{"formula": "Ta in place of Hf at the 180° domain wall on (010) in polar orthorhombic (Pca21) Hf0.5Zr0.5O2", "case": "with the tetragonal pattern kept and the polar layers in register, cations ordered in planes that alternate along c, charge +1, defect at (0, 0, 0) of the non-polar parent's cell, one defect per 53 Å² of wall, wall moving with oxygen staying in its cation tetrahedron", "xc": "r²SCAN+rVV10", "remark": "not checked against measurements; uncorrected for its images' field, which can attract the wall", "energy barrier for the DW to step through the point defect, easy direction of motion [eV]": 0.282, "domain-wall step barrier through the defect, harder direction [eV]": 0.340, "overall energy barrier for the domain wall to pass the defect, easier direction [eV]": 0.346, "overall DW propagation barrier across the defect site (harder direction) [eV]": 0.346}
{"formula": "the gas-phase dissociative electron attachment e⁻ + GeMe3(SiCl3) → GeMe3 + SiCl3⁻", "xc": "r²SCAN-D4//ωB97X-D3(BJ)", "remark": "not checked against measurements", "thermochemical threshold Eth(0 K) [eV]": 0.43}